r2SCAN+rVV10//rev-vdW-DF2 gives SiCl3OC(CH3)(CHC(CH3)(O)) adsorbed on Si-terminated NiSi2(111) (remark: the same calculation in rev-vdW-DF2 missed its lab check on binding energies; a lower, chelated state may have been missed) a harmonic Gibbs free energy of adsorption at 10 Pa and 200 °C of -0.35 eV, a harmonic Gibbs free energy of adsorption at 10 Pa and 300 °C of -0.04 eV and a harmonic Gibbs free energy of adsorption at 10 Pa and 400 °C of 0.27 eV.
r2SCAN predicts that an O atom (bonded to 1 In, 1 Ga and 2 Zn; 2.66 Å from the defect) at interstitial H (charge -1; as H on metal; nearest metals Zn at 1.7 Å, In at 1.8 Å, Ga at 2.9 Å, Zn at 3.0 Å and In at 3.2 Å) in a-InGaZnO4 (remark: not checked against measurements; a learned potential made the glass; usually not the lowest form at this charge; includes a lasting rearrangement of the glass; without the cell's charged background, about 0.2 eV higher per unit of positive charge; with the core hole its sign may differ) has an initial-state O 1s binding energy relative to the average for oxygen in the defect-free film of -0.33 eV and an O 1s binding energy shift in the initial-state approximation, relative to the same atom without the defect of -0.08 eV.
ωB97M-V/SMD//B3LYP-D4 with no outer waters gives aqueous [Al(C5H7O2)(H2O)4]²⁺ (octahedral, singlet, ligand bound by 2 carbonyl O; ligand, in any protonation state: acetylacetonate) an IAO charge on Al of 1.52 e, an intrinsic atomic orbital charge on the acetylacetonate ligand of -0.40 e, a mean IAO fragment charge per aquo ligand of 0.22 e and a partial charge on the most positive H atom from intrinsic atomic orbital analysis of 0.457 e.
r2SCAN+rVV10 predicts that HfO2 (Pca2₁) ((001) film at -3% in-plane biaxial strain, single-domain switching, polar and nonpolar (spacer) layers trading places) (remark: this method missed its lab check; real films switch at far lower fields) has a forward-switching intrinsic Ec, from the steepest gradient of the energy–polarization path of 22.3 MV/cm and an intrinsic switching field from the maximum slope of the energy path, backward of 22.4 MV/cm.
transition-state theory on optB88-vdW//r2SCAN+rVV10 gives the reaction O-H* + Ti(NMe2)4 → O-Ti(NMe2)3* + HNMe2 (Ti(NMe2)4 = tetrakis(dimethylamido)titanium) at a full inhibitor layer of bis(dimethylamino)dimethylsilane (bound by SiMe2(NMe2)2 + H* → SiC4H12N* + C2H7N; 2.1 per nm²), less one molecule per cell, on amorphous SiO2 with 4.1×10¹⁴ OH/cm² (A = 1.45 nm², P = 10 Pa) (remark: not checked against measurements; one patch of a glass that a learned potential made; the reference layer relaxed to a lower form; the slab has a lower form; with estimated vibrations) an Arrhenius parameter Ea for the rate constant from the adsorbed state at 250 °C of 0.01 eV, a log10 of the first-order rate constant for reaction of the adsorbed species, in s⁻¹, at 250 °C of 11.7, a base-10 logarithm of the reverse rate coefficient in s⁻¹ at 250 °C of 7.7 and a decadic logarithm of the reaction probability per incident molecule at 250 °C of 0.0.
r2SCAN+rVV10 predicts that a full inhibitor layer of aniline (bound by aniline → C6H6N* + H*, opening a bond of the surface) on NH2- and H-passivated Si(100)-(2×1) with one of each on every dimer and the NH2 groups lined up on a single side of the row (1.18 nm² surface unit cell, packing density 2.5 molecules/nm²) (remark: this layer may not form) has a slab HOMO energy vs. vacuum of -4.66 eV and a conduction band minimum of the slab relative to vacuum of -3.05 eV.
ωB97M-V//ωB97X-D3(BJ) predicts that the gas-phase dissociative electron attachment e⁻ + HfCl3(OMe) → HfCl3⁻ + OCH3 (remark: not checked against measurements) has a thermochemical threshold at 0 K of 4.00 eV.
LAK ΔSCF on r2SCAN geometries predicts that a Zn atom (neighbours O at 1.86, 1.92 and 2.01 Å; nearest metal Zn at 2.91 Å; 2.82 Å from the defect) at interstitial H (charge +1; as a hydroxyl; nearest metals Zn at 2.3 Å, In at 2.7 Å, Zn at 2.7 Å, Zn at 2.8 Å and In at 2.8 Å) in indium zinc oxide (amorphous, 1 In per 3 Zn) (remark: not checked against measurements; a learned potential made the glass; without the cell's charged background, about 0.2 eV higher per unit of positive charge) has a ΔEB(Zn 2p) with respect to the pristine-film Zn average of 0.09 eV.
r2SCAN predicts that Ti on Ga's site in CuAu-I ordered InGaAs2 (P-4m2) (In and Ga in alternate (001) planes (the real alloy is mostly random), charge +1, atom: Ga with 4 As at 2.46 to 2.51 Å, 4.2 Å from the defect) has a QTAIM atomic charge of Ga in the ground state of 0.68 e and a defect-induced change in the Bader charge on gallium of 0.00 e.
PBE0-D3(BJ)/SMD//B3LYP-D4 gives the aqueous cleavage of the Si-Si bond of SiF-Si across the dimer of a nine-atom cage cut from Si(100) and capped with H (a cluster model of silicon) by F⁻ (1 M etchant, 3 more waters treated explicitly, associative channel) (remark: this method missed its lab check; in ωB97M-V/SMD it lies below a neighboring minimum, so is no barrier from that side) a Gibbs energy of activation Δ‡G for TS1 measured from the isolated reactants (formation of the Si-F bond, 25 °C) of 34.2 kJ/mol.
r2SCAN+rVV10 gives a polar o-phase (Pca21) Hf0.5Zr0.5O2 (111) film with 5 layers of metal ions and vacuum on both sides (polar axis along c, alternating Hf and Zr planes, 6 H2O adsorbed per 45 Å² surface cell on each side) (remark: not checked against measurements) a cation-plane spacing d(1–2), numbered inwards from the face at the positive end of the polarisation of 2.973 Å, a cation-plane spacing d(2–3), numbered inwards from the face at the positive end of the polarisation of 2.967 Å, a cation-plane spacing d(3–4), numbered inwards from the face at the positive end of the polarisation of 2.965 Å and a cation-plane spacing d(4–5), numbered inwards from the face at the positive end of the polarisation of 2.957 Å.
LDA on r2SCAN geometries predicts that slip by 1/6[11-2] on (111) in CdTe (F-43m) (in the glide set, beside an intrinsic fault, as in twinning) (remark: not checked against measurements) has an unstable stacking fault energy γ_usf relative to the perfect crystal, relaxed only along the fault normal of 607 mJ/m² and a GSFE at full slip relative to the perfect crystal, out-of-plane relaxation only of 16.9 mJ/m².
ωB97X-D3(BJ) gives the gas-phase reaction CoCp(CO) + HOSiH2OSiH2OH → CoH(OSiH2OSiH2OH)Cp(CO) (second reactant: a molecular model of a pair of neighbouring silanols; surface modeled: silica) an entropy change of the reaction at 298 K and 1 bar of -222.8 J/(mol K) and a ΔZPVE from reactants to products of 5.2 kJ/mol.
r2SCAN ΔSCF on r2SCAN+rVV10 geometries gives a C atom (bonded to H and 2 O) of intact adsorbed HCOOH on adsorbate-free Ir(111) (at a coverage of 0.98/nm²) a C 1s binding energy (referenced to the Fermi level, calibrated to one measured line) of 287.54 eV.
B2GP-PLYP-D3(BJ)//ωB97X-D3(BJ) gives the gas-phase DEA channel Sb(NH2)2 + e⁻ → Sb(NH2)⁻ + NH2 (remark: not checked against measurements) a thermochemical threshold at 0 K of 1.68 eV.
RPBE//rev-vdW-DF2 predicts that Al(CH3)2Cl2 adsorbed on the Al/Sc-terminated Al3Sc(111) surface (remark: the same calculation in rev-vdW-DF2 missed its lab check; some starts fell apart, so it may be short-lived) has a formation energy w.r.t. Al(s) + CH4(g) + HCl(g) + H2(g) of -1.40 eV.
PBEsol gives a Co adatom on bare AlN(10-10) (remark: the same calculation in r2SCAN+rVV10 missed its lab check on metal adatoms; functionals disagree on its spin) an adatom binding energy relative to the free atom (negative = bound) of -3.312 eV.
r2SCAN gives Al on the Sc site at the coincidence interface between Al3Sc(111) and N-terminated TiN(111) (substituting on the most compressed Sc site, one antisite atom per 0.87 nm², matched at 1:4 surface cells, rotated by 0°, TiN strained by -3.4% and -3.4%) (remark: not checked against measurements; an idealized interface, with no sites tried inside the TiN) an E_seg vs. substitutional solute in bulk Al3Sc (E_seg < 0: segregation favored) of -1.22 eV.
transition-state theory on r2SCAN+rVV10 predicts that the reaction Si-N + NH3 → Si-NH2 + H-N of one molecule with one Si-N bond in Si2N2O (amorphous) (cleavage of one typical 1.69 Å bond between the attacked Si (bonded to 1 O, 3 N) and N (bonded to 3 Si, at 90° and 156° to the cleaved bond)) (remark: not checked against measurements; a learned potential made the glass; rough, as the saddle's unstable mode wasn't resolved; the attacked bond doesn't fully break; a higher saddle may lie on the way; no tunnelling or back reaction) has a log₁₀(k0/s⁻¹) at 900 °C, with the zero-point term absorbed into the prefactor k0 of 13.2.
rev-vdW-DF2//r2SCAN+rVV10 predicts that the reaction [C6H17N2Si]* + HfCl4 → Cl* + [C6H17N2Si]HfCl3* at a full inhibitor layer of bis(dimethylamino)dimethylsilane (bound by SiMe2(NMe2)2 → SiC6H17N2* + ½ H2; 1.9 per nm²) on clean ruthenium (0001) surface (supercell area of 1.57 nm²) (remark: not checked against measurements) has an energy change of reaction from isolated reactants to adsorbed products of -0.60 eV.
PBEsol (partly with r2SCAN force constants) + T-matrix and Boltzmann transport predicts that a Ge_{Al} center in alpha-Al2O3 (R-3c, rhombohedral) (q = +1, defect density 1×10²⁰ cm⁻³, without phonon-carrier scattering, orientational average) (remark: the same calculation in r2SCAN missed its lab check on dopants that give free carriers; the defect's scattering is probably a little low) has a κL (300 K, defect IFC perturbation only) of 35.6 W/m-K.
optB88-vdW//rev-vdW-DF2 predicts that the step CoCl2* + Si* → CoCl* + SiCl* on CoSi2(111) with Si termination (remark: the same calculation in rev-vdW-DF2 missed its lab check) has a ΔE‡ from the separately adsorbed reactants of 0.41 eV.
DLPNO-CCSD(T)/CBS//B3LYP-D4 plus ωB97M-V/SMD solvation predicts that the reaction H2O + GeF3(SnH3) → GeF3(OH) + SnH4 in aqueous solution (non-ionized species at 1 mol·L⁻¹ in pure water, solvent not modeled explicitly) (remark: checked against only a few measurements) has a Gibbs free energy of reaction at 25 °C of 48.6 kJ/mol.
r2SCAN+rVV10 on rescaled r2SCAN geometries predicts that an O_{i} center in AlIr (Pm-3m, cubic) (at 1 bar O2, assuming no compound formation) (remark: not checked against measurements; the real crystal is probably full of vacancies, unlike this ideal one) has a log₁₀ solubility of O (O/host atomic ratio) at 100 °C of -18.0, a log₁₀ solubility of O (O/host atomic ratio) at 400 °C of -11.8 and a log₁₀ solubility of O (O/host atomic ratio) at 800 °C of -8.9.
PBE0-D3(BJ)//ωB97X-D3(BJ) gives the gas-phase dissociation Mo(C2H4)(CO)4 → Mo(CO)4 + C2H4 (remark: not checked against measurements) a ΔE_diss(0 K) of 1.36 eV.
PBEsol predicts that randomly placed Rh atoms on Si sites in RhSi (P213) (6.2 per 100 lattice sites, or 12% of the Si sites) has a closest Si···Si contact of 2.63 Å, a closest Si···Rh contact of 2.30 Å and a closest Rh···Rh contact of 2.50 Å.
PBEsol predicts that Fe on Cu's site in theta-CuAl2 (I4/mcm) (remark: not checked against measurements) has a formation energy change ΔE_form for a -1.5% hydrostatic change in cell volume of -32 meV, a formation energy change ΔE_form for a +1.5% hydrostatic change in cell volume of 32 meV, a formation energy relative to the unstrained crystal at -2% biaxial strain in the (001) plane of -2 meV, a formation energy relative to the unstrained crystal at +2% biaxial strain in the (001) plane of -15 meV, a formation energy change ΔE_form (uniaxial stress ∥ [100], -1% strain) of 0 meV and a formation energy change ΔE_form (uniaxial stress ∥ [100], +1% strain) of -2 meV.
optB88-vdW//rev-vdW-DF2 gives N(CH3)2(ads) → CH3NCH2(ads) + H(ads) on the Mo(111) surface (remark: not checked against measurements) a reaction energy for separately adsorbed reactants and products of -0.26 eV.
r2SCAN gives an O atom (bonded to 4 Zn; to 5 Zn without the defect; 3.04 Å from the defect) at an O vacancy holding one H (charge -1; as H on metal; the missing O was bonded to 4 Zn; nearest metals Zn at 1.8 Å, Zn at 1.9 Å, Zn at 2.2 Å, Zn at 2.8 Å and Zn at 3.4 Å) in amorphous In-Zn oxide (In:Zn = 1:5) (remark: such values missed their lab check; a learned potential made the glass; it may ionize in a larger cell; metals trap two of the electrons, and in HSE06 such forms are almost never as stable as charge +1; the sign means little, as η is near 1) a nuclear quadrupole coupling constant C_Q of ¹⁷O of -3.14 MHz and an EFG asymmetry parameter η of 0.90.
LDA gives a perovskite (SrHfO3)_8 cell with 1 O missing and Sr occupying 1 of the Hf positions (stress-free P1 cell, most stable ordering found, pseudocubic frame with a ≤ b ≤ c) (remark: not checked against measurements) a lattice constant a of 4.039 Å, a unit-cell dimension b of 4.069 Å, a c-axis lattice constant of 4.096 Å, a V/f.u. of 67.32 Å^3, a mean octahedron–anion–octahedron bond angle of 154.0 ° and a maximum deviation of the cell angles from 90° of 0.7 °.
rev-vdW-DF2 gives Si atom adsorbed on Rh(111) at a Si precoverage of 10.2 nm⁻² (A = 1.57 nm²) (remark: the surface itself rearranges; an adsorbed state may be short-lived) a Bader net charge Q_ads of 0.43 e, a ΔΦ (after minus before adsorption) of -0.01 eV and an ω_max of the adsorbate (harmonic) of 256 cm⁻¹.
LAK + defect scattering theory predicts that a N_{i} center in Al2Y (Fd-3m, cubic) (remark: not checked against measurements) has a Δρ0/c in the dilute limit of 33.1 μΩ cm per at.%.